Computed values

HSE12 predicts that EuRhSi3 in I4mm has a density of states within about 0.4 eV of the Fermi energy of 0.295 states/eV per atom, an electron spin polarization in an energy window around E_F of 7.98 % and a maximum atom-resolved spin moment of 6.873 μB.

optB88-vdW gives a neutral Pt-site vacancy (next to 6 Se) in TiPt2SSe5 in P3m1 (36-site supercell, all Δμ = 0 relative to the elemental phases) (remark: doubtful: it includes the strain energy of another functional's geometry) an energy of formation of 2.9 eV.

MACE-MPA-0 (machine-learned potential) gives the (1 0 0) surface of Pt4Pd3 in Immm (t_film = 4.1 Å) a surface energy per unit area of 1.8 J m⁻².

DFT (PBEsol) gives the (1 0 0) surface of CrFe2Rh in I4/mmm (t_film = 7.2 Å) (remark: doubtful) a density of states within about 0.2 eV of the Fermi energy of 1.193 states/eV per atom, an electron spin polarization in an energy window around E_F of -26.38 % and a maximum atom-resolved spin moment of 3.048 μB.

HSE06 hybrid DFT gives Nb incorporated on the Ti sublattice in Ti2OF5 in Imm2 (sublattice concentration 1/8) (remark: doubtful: the cells may differ in a second way, such as a distortion that only some of them made, so their differences needn't come from the stated change) a density of states within about 0.4 eV of the Fermi energy of 0.009 states/eV per atom and a maximum atom-resolved spin moment of 0.736 μB.

r2SCAN meta-GGA gives the (1 1 0) surface of Sc4PtIn3 in P4/mmm (t_film = 11.4 Å) a surface energy per unit area of 1.0 J m⁻².

r2SCAN+D3(BJ) gives a substitutional Ag impurity in body-centered cubic Mo (sublattice concentration 1/32) (remark: doubtful) a substitution energy E_sub of 1.9 eV.

HSE06+D3(BJ) gives Pb incorporated on the Sb sublattice (site 4 of 4) in Sb4Te3 in C2/m (sublattice concentration 1/24) a calculated energy gap between occupied and unoccupied states of 0.000 eV.

r2SCAN+rVV10 predicts that P incorporated on the N sublattice (site 1 of 3) in SrMg2CrN4 in Pmn21 (sublattice concentration 1/16) has a substitution energy E_sub of 1.2 eV.

HSE06 hybrid DFT gives Sr2SbBr in R-3m a ΔE_f of -1.6 eV per atom.

HSE06 hybrid DFT predicts that the (1 1 0) surface of YRhGe in Pnma (t_film = 5.4 Å) (remark: doubtful) has a vacuum work function of 3.4 eV.

SevenNet-l3i5 (machine-learned potential) predicts that the neutral C interstitial in HfMn4Ga in F-43m (24-site supercell, all Δμ = 0 relative to the elemental phases) has an energy of formation of 0.8 eV.